First-principles data

PbHgCu2S4 in No. 121 by vdW-DF-C09 → wavenumber of the lowest-lying optical phonon at the Brillouin zone centre (negative if imaginary) 35.95 cm^-1
NaH2N in No. 113, -1.5% biaxial strain in the (001) plane, other dimensions held by rMGGAC → theoretical Eg 3.57 eV